Computed values

r2SCAN+rVV10 run on RbBaPS4 [Pnma, #62] finished: ρ = 3.29 g/cm^3, signed distance to the hull of all other phases (positive above) = -28 meV per atom, atomisation energy per atom = 4.13 eV atom⁻¹
r2SCAN run on FeB-type zirconium monogermanide(110) finished: work function = 3.65 eV
BEEF-vdW run on Cu3Ag [P4/nmm, #129] finished: ΔHf = 0.05 eV atom⁻¹
r2SCAN run on manganese monophosphide [Pnma, #62] finished: ΔHf = -0.55 eV atom⁻¹; vs lab value: formation enthalpy -27 kcal/mol (298 K)
r2SCAN run on RuIr2 [Immm, #71] finished: ρ = 19.25 g/cm^3, signed distance to the hull of all other phases (positive above) = 7 meV per atom, atomisation energy per atom = 6.89 eV atom⁻¹, total density of states (TDOS) at EF = 0.88 per eV per atom
r2SCAN run on Sc2BiO [P4/nmm, #129] finished: ρ = 6.97 g/cm^3, signed distance to the hull of all other phases (positive above) = 52 meV per atom, atomisation energy per atom = 5.30 eV atom⁻¹, total density of states (TDOS) at EF = 0.46 per eV per atom
r2SCAN run on scheelite-type zirconium(IV) silicate(001) finished: valence band maximum below the vacuum level = 7.71 eV
r2SCAN run on G-phase Hf6Co16Ge7 finished: K0 = 187 GPa
HSE06+D3 run on Bi2Sn3Te6 [R-3m] finished: theoretical band-gap energy = 0.36 eV
band alignment (HSE06, as a correction to r2SCAN+rVV10) run on CuGa2AsTe2 [I-4m2], (001) surface finished: band-edge margin for hydrogen production at pH 7 with the HSE06 hybrid functional = 0.41 eV, depth of the valence band edge below the water oxidation level at pH 7 with the HSE06 hybrid functional = -0.54 eV, HSE06 limiting driving force for water splitting at pH 7 on the most stable surface = -0.54 eV
r2SCAN+rVV10 run on Sr2Ca2P2O [I4/mmm, #139] finished: shear modulus = 47 GPa, Young's modulus E = 112 GPa
r2SCANh run on PbMg3Ga8Sn4N16 [I-4m2] finished: ΔHf = -0.37 eV atom⁻¹
band alignment in G0W0 (on r2SCAN's bands) run on MgZn2S3(110) [Cmc21, #36], against: water finished: ionization energy (G0W0) = 7.57 eV, electron affinity χ at the G_0W_0 level = 3.19 eV, height of the G0W0 conduction band minimum above the proton reduction level at pH 7 = 0.84 eV, E(O2/H2O) − E_VBM (G0W0, pH 7) = 2.32 eV, minimum band-edge margin for straddling the water redox potentials at neutral pH at the G₀W₀ level = 0.84 eV
r2SCAN run on CrSnO2(0001) [R-3m, #166] finished: surface energy γ = 0.42 J/m^2
r2SCAN+rVV10 run on tetraarsenic triselenide(112) [Pnma, #62] finished: surface energy γ = 0.18 J/m^2
r2SCAN (on a learned potential's structures, which DFT didn't relax again where its forces were small, with any size correction from that potential's own relaxations) run on perovskite calcium metastannate finished: Em(V_O) along the lowest-barrier path = 0.77 eV
HSE06 run on Ra2Y2O5 [Pbam, #55] finished: theoretical band-gap energy = 4.08 eV
r2SCAN run on Ga4TiO8 [Cmce, #64], spin polarization neglected finished: ρ = 5.46 g/cm^3, atomisation energy per atom = 5.30 eV atom⁻¹
r2SCAN+rVV10 run on Ca3SbAs [Pmmn, #59] finished: atomic volume = 29.6 Å³/atom
r2SCAN run on Dy3Cu4Sn4 [Immm, #71] finished: ΔHf = -0.57 eV atom⁻¹
an optimally tuned hybrid (PBE-based, with a spin-orbit correction) run on USb2O6 [C2/m] finished: excess of the minimum direct energy gap over Eg as predicted by the optimally tuned hybrid = 0.00 eV
r2SCAN run on Zr8Pd3Ag(100) [P4/mmm, #123], slab: large finished: F adsorption energy (r2SCAN) = -3.03 eV
r2SCAN run on Ti5In2C3 [R-3m, #166] finished: crystal elongation from the Wulff construction = 1, flatness of the crystal's equilibrium form = 1.01, surface area fraction of the dominant form on the equilibrium crystal shape = 38.4 %, average surface energy of the equilibrium crystal shape = 1.96 J/m^2, formation energy of a 5 nm nanoparticle = -0.623 eV atom⁻¹, ECS sphericity = 0.91
r2SCAN run on B1 columbium carbide (remark: metallic, and in good metals electrons carry most of the heat) finished: electron thermal conductivity ke at 300 K (WF law) = 31.00 W/(m K), Debye sound velocity = 5.80 km/s, maximum sound velocity over all directions = 9.36 km/s, min. single-crystal sound speed (all directions) = 4.85 km/s, acoustic impedance Z (polycrystal) = 68.1 MRayl, minimum lattice thermal conductivity at 300 K (Cahill model) = 1.52 W/(m K)
r2SCAN+D4 run on monoclinic diarsenic triselenide [P21/c, #14] finished: exfoliation energy (E_exf) = 17.6 meV/Å², single-layer E_vac − E_VBM (E_vac − EF for a metal) = 5.699 eV, total magnetic moment per area of an isolated single layer = 0 μB per nm², theoretical offset of the lowest direct gap above the band gap Eg in a free-standing single layer = 0.19 eV, theoretical ΔEg (free-standing 1L − bulk) = 0.51 eV
the study of a defect in HSE06 (in r2SCAN's lattice) run on cubic lanthanum sesquioxide, Hf_La center finished: deepest defect level from the nearest band edge (HSE06) = 0.52 eV, HSE06 depth of the Hf donor level below the CBM = 0.52 eV
PBEsol run on ThGa2 [I41/amd, #141] finished: K0 = 106 GPa
r2SCAN run on Hf2TiO6(010) [Pbcn, #60] (remark: about 1.1 eV less on a face of like energy) finished: semilocal IP = 7.74 eV, semilocal EA = 3.91 eV
r2SCAN run on Zr2V2FeCo [Amm2, #38] finished: magnetic moment per atom = 0.00 μB per atom
HSE06 run on Ga2Ge2O7 [P21/c, #14] finished: theoretical band-gap energy = 4.56 eV
r2SCAN+U run on Li2Mn2O3 [R-3m, #166] finished: magnetic moment per atom = 0.00 μB per atom
PBE0 run on AlTa2O6 [P42/mnm, #136] finished: ΔHf = -2.93 eV atom⁻¹